rev-vdW-DF2 gives AlHCl2(ads) on NiAl(100) with Al termination a shortest bond from adsorbate Al to surface Al of 2.53 angstrom, a shortest adsorbate-to-substrate Cl–Al bond distance of 2.35 angstrom, a d_Al–Cl of the adsorbed species of 2.38 angstrom and a d_Al–H of the adsorbed species of 1.59 angstrom. rev-vdW-DF2 gives Al(CH3CH(CH2)CH3)(dmap) adsorbed on Al/Cu-terminated η2-CuAl(001) (axes b < c < a) (dmap: 1-dimethylamino-2-propoxide) a shortest bond from adsorbate Al to surface Al of 2.56 angstrom, a shortest adsorbate-to-substrate O–Al bond distance of 1.90 angstrom, a d_Al–C of the adsorbed species of 2.00 angstrom, a longest carbon-carbon bond length in the adsorbate of 1.54 angstrom, a d_Al–O of the adsorbed species of 1.88 angstrom and a d_C–O of the adsorbed species of 1.45 angstrom. rev-vdW-DF2 predicts that the Al(CH3)2/CoAl(110) adsorption system (Al/Co-terminated, 14.3 Al/nm² preadsorbed) (0.91 nm² cell) (remark: an adsorbed state may be short-lived) has a shortest bond from adsorbate Al to surface Al of 2.75 angstrom, a d_Al–C of the adsorbed species of 1.98 angstrom and a d_C–H of the adsorbed species of 1.10 angstrom.